Computed values

Compound & Space group & Case & observed & Method & Remark & Result \\
\hline
ordered Mg$_{0.2}$Cd$_{0.8}$Se & I$\bar{4}$, tetragonal & - & - & r2SCAN+rVV10, at 0 K, by one route & - & spontaneous polarisation 0 μC/cm² \\
TaV$_5$C$_4$ & C2/m, monoclinic & - & - & r²SCAN & - & plasma energy in r2SCAN 2.70 eV; resistivity at 300 K of a square wire 8 nm wide in r2SCAN 68.1 μΩ cm; phonon-limited resistivity at 77 K by Ziman's formula in r2SCAN 5.14 μΩ cm; Drude lifetime of the electrons at 300 K 12.6 fs; rise of the phonon-limited resistivity with temperature at 300 K in r2SCAN 0.428 % per K; ratio of the highest to the lowest resistivity by direction in r2SCAN 1.71 \\
GeO$_2$ & Fdd2, orthorhombic & - & GeO2 (phase not stated): formation enthalpy -128.6 kcal/mol, or -1.859 eV/atom (298 K) & r²SCAN & - & formation energy -1.69 eV/atom \\
Y5Ru & C2/m & - & - & r²SCAN & - & spin polarisation of the current, negative for the minority spin 0.00 %; lowest plasma frequency of any direction 1.58 eV; highest plasma frequency of any direction 2.23 eV; resistivity times mean free path 34.5 10⁻¹⁶ Ω m²; resistivity times mean free path, along the best axis 25.3 10⁻¹⁶ Ω m²; resistivity times mean free path, along the worst axis 44.4 10⁻¹⁶ Ω m² \\
Cu$_2$NiTeO$_6$ & Ibca, orthorhombic & - & - & r2SCAN+U & - & largest atomic moment 1.69 μB; magnetisation 0.00 T; lead of parallel spins over the best other order -9 meV per magnetic atom \\
SrPt$_3$O$_6$ & Cmmm, orthorhombic & - & - & r²SCAN & - & formation energy -1.17 eV/atom \\
CuAlTe$_2$ & I$\bar{4}$2d, tetragonal & - & thermal conductivity 3.25 W/(m K) (chalcopyrite), thermal conductivity 0.032 W/(cm K) (chalcopyrite) & r²SCAN & - & lattice thermal conductivity along a at 300 K by the Boltzmann equation in r2SCAN 9.84 W/(m K); lattice thermal conductivity along b at 300 K by the Boltzmann equation in r2SCAN 9.84 W/(m K); lattice thermal conductivity along c at 300 K by the Boltzmann equation in r2SCAN 9.71 W/(m K); free path beyond which half of the heat is carried at 300 K by the Boltzmann equation in r2SCAN 149.0 nm; mean lattice thermal conductivity with one isotope of each element at 300 K by the Boltzmann equation in r2SCAN 10.03 W/(m K); share of the heat-carrying phonons' scattering that is by four-phonon collisions at 300 K by the Boltzmann equation in r2SCAN 16.0 % \\
Ta$_2$Ni$_3$Se$_8$ & Pbam, orthorhombic & - & - & r²SCAN & - & lattice thermal conductivity along a at 300 K by the Boltzmann equation in r2SCAN 3.80 W/(m K); lattice thermal conductivity along b at 300 K by the Boltzmann equation in r2SCAN 2.33 W/(m K); lattice thermal conductivity along c at 300 K by the Boltzmann equation in r2SCAN 19.03 W/(m K); free path beyond which half of the heat is carried at 300 K by the Boltzmann equation in r2SCAN 84.5 nm; mean lattice thermal conductivity with one isotope of each element at 300 K by the Boltzmann equation in r2SCAN 8.60 W/(m K); share of the heat-carrying phonons' scattering that is by four-phonon collisions at 300 K by the Boltzmann equation in r2SCAN 4.2 % \\
Mg$_3$NiO$_4$ & Pm$\bar{3}$m, cubic & - & - & Boltzmann equation in r2SCAN & without scattering by spins & ratio of the best direction's lattice thermal conductivity to the worst's at 300 K by the Boltzmann equation in r2SCAN 1.00; lattice thermal conductivity in its worst direction at 300 K by the Boltzmann equation in r2SCAN 39.25 W/(m K); mean lattice thermal conductivity at 300 K by the Boltzmann equation in r2SCAN 39.25 W/(m K); mean lattice thermal conductivity in r2SCAN at 300 K in grains of 50 nm 13.8 W/(m K) \\
ordered Cd$_{0.75}$Zn$_{0.25}$Se & I$\bar{4}$2m, tetragonal & temperature: 300 & - & HSE & - & lattice thermal conductivity in its best direction at 300 K by the Boltzmann equation in HSE06 6.56 W/(m K); mean lattice thermal conductivity with one isotope of each element at 300 K by the Boltzmann equation in HSE06 6.56 W/(m K); share of the heat-carrying phonons' scattering that is by four-phonon collisions at 300 K by the Boltzmann equation in HSE06 17.1 %; free path beyond which half of the heat is carried at 300 K by the Boltzmann equation in HSE06 190.5 nm; lattice thermal conductivity along a at 300 K by the Boltzmann equation in HSE06 6.56 W/(m K); lattice thermal conductivity along b at 300 K by the Boltzmann equation in HSE06 6.56 W/(m K) \\
Cu$_2$MgSiSeS$_3$ & Cm, monoclinic & - & - & TASK & - & calculated excess of the least direct gap over the band gap in TASK 0.00 eV \\
BaLa$_2$Te$_3$ & P$\bar{3}$m1, trigonal & - & - & r²SCAN & - & density 5.97 g/cm³; energy above competing phases 16 meV/atom; cohesive energy 4.70 eV/atom; states at Fermi level 0.48 per eV per atom \\